At the MACE-MPA-0 (machine-learned potential) level, ScSr2TaO6 (space group Pmm2) (remark: without LO-TO splitting) shows a highest optical phonon frequency at Γ of 786 cm^-1.
According to DFT (PBEsol), Pt5InSi (space group P4/mmm) has an E_form of -0.55 eV/atom.
According to HSE06@PBE, SnGe5N8 (space group R-3m) (-1.6% biaxial strain in the (11-20) plane) has a calculated minimum direct band gap of 2.767 eV.
In experiments on unstrained SiC (4H, P63mc), the static permittivity is 9.7 (300 K). According to DFT (PBEsol), 4H-SiC (space group P63mc) (-1.2% biaxial strain in the (0001) plane) has a low-frequency dielectric constant of 10.5.
At the MACE-MPA-0 (machine-learned potential) level, Cs₄CaPb₃Br₁₂ (space group Im3̄m) shows an E_form of -1.62 eV/atom.
According to DFT-LDA, CrFePt₂Ni₄ (space group Pmmm) has an electronic DOS in a window of about ±0.2 eV centered on the Fermi energy of 1.182 states/eV per atom, a spin polarization ratio near the Fermi energy of 1.77 % and a largest local magnetic moment (spin contribution) of 2.841 μ_B.
At the DFT (PBE) level, a sheet of ZnCdP₂S₆ (under an in-plane biaxial strain of -2%) shows a calculated minimum direct band gap of 2.595 eV.
According to DFT (PBEsol), In₂Ga₃YN₆ (space group P3m1) has a V/N of 13.8 A^3/atom.
According to PET-OMat-S (machine-learned potential), WTeMo₂O₁₂ (space group P4) (biaxial ε_∥ = -1.5%, (100) plane) has a V/N of 13.4 A^3/atom.
According to WC, Cd₄SeTe₃ (space group Pmm2) has an effective mass of electrons of 0.04 m_0.
According to DFT-LDA, PdNi₃Ge₂Si₂ (space group Pm) has a V/N of 12.9 A^3/atom.
According to r2SCAN meta-GGA, HfCoCuAl (space group Pmm2) has a V/N of 14.3 A^3/atom.
At the PET-MAD-S 1.6 (machine-learned potential) level, InGaAl₄N₆ (space group Cm) (-2.25% uniaxial strain parallel to [100]) shows a strain energy of 5.153 meV/atom and a longitudinal stress in uniaxial tension (+) or compression (−) of -6.406 GPa.
According to DFT (PBE), Hf₃CoNiSi₃ (space group Amm2) (+1.6% (001) biaxial strain, out-of-plane dimension fixed) has a mean nearest-neighbour distance of 2.481 angstrom, a smallest first-neighbour distance of hafnium of 2.715 angstrom and a distance from Hf to its farthest first-shell neighbor of 3.481 angstrom.
At the DFT-LDA level, Sn₈C₇Ge (space group P3m1) shows an electronic DOS in a window of about ±0.4 eV centered on the Fermi energy of 0.137 states/eV per atom.
At the GFN1-xTB (tight binding) level, GeSi5N8 (space group I-4) (+1% biaxial strain in the (110) plane) (remark: doubtful) shows a hole conductivity effective mass (directional harmonic mean) of 2.602 m_0.